| Compound | Space group | System | Method | Remark | Result |
|---|---|---|---|---|---|
| Hf₆C₂B | #163 | - | r²SCAN | - | heat of formation -0.65 eV/atom |
| Co₂Cu₇ intermetallic | #162 | - | GGA-PBEsol | - | transverse elastic wave velocity in the polycrystal 2.747 km/s; Debye temperature from elastic constants 411.1 K |
| titanium platinum germanide (TiPtGe₂) | #26 | uniaxial strain ∥ [010]: +3%, transverse dimensions constant | GGA-PBEsol | - | electronic density of states near the Fermi level (within about 0.2 eV) 0.611 states/eV per atom; total energy per atom referenced to zero strain 9.290 meV atom⁻¹; uniaxial stress (tension positive) 6.209 GPa |
| lead zinc oxide (PbZn₂O₃) | #71 | keeping the BaZn₂O₃ lattice | HSE06 | - | mean NN distance 2.150 Å; mean distance d_avg of the 8 nearest atoms from the Pb site 2.788 Å |
| V₃Ru₂ intermetallic | #123 | - | WC | - | electronic density of states near the Fermi level (within about 0.2 eV) 1.156 states/eV per atom |
| RuRhAl | Cmcm | on the lattice of RuCoAl | r2SCAN+rVV10 | - | electronic density of states near the Fermi level (within about 0.2 eV) 0.893 states/eV per atom |
| HfTa2WC3 | R3m | - | r²SCAN | - | V/N 12.4 Å³/atom |
| cesium sodium manganese hydride (Cs₂NaMnH₆) | #164 | biaxially strained by +1.5% in the (0001) plane | HSE06 | - | magnetic moment per atom 0.20 Bohr magnetons per atom |
| CsRbMgCrH₆ | #156 | NSP calculation | r2SCAN+rVV10 | - | V/N 16.4 Å³/atom |
| MnSeO₅ | #15 | - | r²SCAN | - | lattice parameter along the a axis 6.390 Å; length of lattice vector b 8.381 Å; cell length c 6.850 Å; theoretical density 4.228 g/cm^3; mean NN distance 1.705 Å; β angle of the conventional unit cell 113.6 degrees |
| scandium gallium aluminum nitride (Sc₃GaAl₂N₆) | #8 | -1.6% [001] uniaxial strain | HSE06 | - | theoretical electronic band gap 3.47 eV |
| cesium silver rhodium fluoride (Cs₂AgRhF₆) | #225 | - | PBEsol+DMFT | - | theoretical electronic band gap 2.31 eV |
| YZrPt₂ intermetallic | #123 | - | r²SCAN | - | elastic stiffness constant C13 104.6 GPa; elastic stiffness constant C33 192.2 GPa; elastic stiffness constant C44 23.96 GPa; Hill-averaged Poisson ratio 0.384; longitudinal sound speed in the polycrystalline material 3.910 km/s; transverse elastic wave velocity in the polycrystal 1.698 km/s |
| cadmium mercury selenide (Cd₃HgSe₄) | #6 | biaxially strained by -3.6% in the (100) plane | PET-MAD-S 1.6 (machine-learned potential) | - | V/N 27.9 Å³/atom |
| As₂O₃ | #160 | -2% [1-100] uniaxial strain | LDA | doubtful: it relaxed to a cell whose proportions differ from the given one's by over 8% | hole effective mass (harmonic mean over directions) 0.658 mₑ; total energy per atom referenced to zero strain 2.645 meV atom⁻¹; uniaxial stress (tension positive) -2.562 GPa |
| NiAg intermetallic | #51 | - | GGA-PBEsol | - | magnetic moment per atom 0.13 Bohr magnetons per atom |
| Hf₄GaGeC₂ | #187 | - | GGA-PBEsol | - | elastic stiffness constant C33 279.7 GPa; elastic stiffness constant C44 114.5 GPa; Hill-averaged Poisson ratio 0.220; longitudinal sound speed in the polycrystalline material 5.103 km/s; transverse elastic wave velocity in the polycrystal 3.057 km/s; Debye temperature from elastic constants 402.1 K |
| Mg₂ZnCdSeTe₃ | #6 | - | r²SCAN | - | hole effective mass (harmonic mean over directions) 0.443 mₑ |
| Cd₃Zn₃S₂Te₄ | #6 | - | Stillinger-Weber (force field) | - | V/N 27.9 Å³/atom |
| Al3BN2Sb2 | Pm | on the lattice of Ga3BN2Sb2 | HSE06+D3(BJ) | - | theoretical electronic band gap 0.00 eV |
| Mg₄WTe₃O₁₆ | #5 | biaxially strained by -2% in the (001) plane | PET-OMAD-S+D3(BJ) (machine-learned potential) | - | total energy per atom referenced to zero strain 7.514 meV atom⁻¹; half-trace of the in-plane stress tensor (compression negative) -5.642 GPa |
| MnGa₂Al₆ intermetallic | #189 | - | PET-OMat-S (machine-learned potential) | - | elastic stiffness constant C44 21.55 GPa; Hill-averaged Poisson ratio 0.345; longitudinal sound speed in the polycrystalline material 5.495 km/s; transverse elastic wave velocity in the polycrystal 2.676 km/s; Debye temperature from elastic constants 355.4 K |
| Zr4GaB | P4/mcc | - | GGA-PBEsol | - | heat of formation -0.42 eV/atom |
| Fe₅Ni₂ intermetallic | #12 | - | LDA | - | electronic density of states near the Fermi level (within about 0.2 eV) 1.075 states/eV per atom; spin polarisation of the electronic states near the Fermi level -30.05 %; largest atomic spin magnetic moment 2.503 μB |